Computed values

When the gas-phase dissociation Mo(PhEt)(CO)2⁻ → Mo(PhEt)(CO)⁻ + CO (PhEt: ethylbenzene) is calculated with ωB97M-V//ωB97X-D3(BJ) (remark: not checked against measurements), the reaction energy for dissociation at 0 K is 2.29 eV.